First-principles data

| formula | space group | system | experiment | method | result |
|---|---|---|---|---|---|
| cubic HgTe | F-43m | - | shear modulus = 14.6 GPa (290 K, Hill average from single-crystal stiffnesses), Young's modulus = 39.4 GPa (290 K, Hill average from single-crystal stiffnesses), Poisson's ratio = 0.35 (290 K, Hill average from single-crystal stiffnesses), C11 = 54.8 GPa (zincblende, 290 K), C12 = 36.6 GPa (cubic) | MS2 | isotropic shear modulus 14.3 GPa; E (polycrystalline average) 38.6 GPa; ν_iso 0.349; elastic constant C11 53.3 GPa; elastic constant C12 37.2 GPa; elastic constant C13 37.2 GPa |
| pyrite-type OsTe2 | - | r2SCAN-optimized structure | - | TASK | calculated Eg 0.18 eV |